DFT results

compound & space group & functional & volume [Å3/atom] \\
\hline
triclinic Hf4As2O4BrCl & P1 & PBE & 16.5 \\